DFT-PBE predicts that monoclinic iron nickel boride (FeNi3B3) (Cc, #9) has an E_form of -0.25 eV per atom. PBE+D3(BJ) predicts that monoclinic tin platinum sulfide (SnPtS4) (P2/m, #10) has an E_form of -0.51 eV per atom. DFT-PBEsol gives monoclinic chromium molybdenum nitride (CrMoN2) (Cm, #8) an E_form of -0.21 eV per atom. DFT (LDA) predicts that Sn2SSe (Pmn21) (remark: doubtful: it includes the strain energy of another functional's geometry) has an E_form of -0.49 eV per atom. DFT-PBE predicts that rhombohedral yttrium scandium nitride (Y2Sc3N5) (R-3m, #166) (remark: doubtful: it includes the strain energy of another functional's geometry) has an E_form of -1.81 eV per atom. DFT-PBEsol predicts that rhombohedral gallium aluminum phosphide (GaAl7P8) (R3m, #160) has an E_form of -0.55 eV per atom. DFT-PBEsol gives Ni3Au3Sn2 (Pm) an E_form of -0.09 eV per atom. DFT (LDA) predicts that hexagonal Al2SSe (P-6m2, #187) (remark: doubtful: it includes the strain energy of another functional's geometry) has an E_form of -0.81 eV per atom. PW91 gives willemite-II trisilicon tetranitride (I-43d, #220) an E_form of -1.04 eV per atom. In the lab, Si3N4 (phase not stated) shows a formation enthalpy of -1.166 eV/atom (298.15 K). DFT-r2SCAN predicts that monoclinic GeHf8Si7 (C2/m, #12) (remark: doubtful: it includes the strain energy of another functional's geometry) has an E_form of -0.45 eV per atom. DFT-r2SCAN predicts that rock-salt lithium fluoride has an E_form of -3.23 eV per atom. As measured, it has a formation enthalpy of -144.7 kcal/mol (298 K). SevenNet-l3i5 (machine-learned potential) predicts that tetragonal calcium lead hafnium oxide (CaPbHf2O6) (P4mm, #99) has an E_form of -2.93 eV per atom.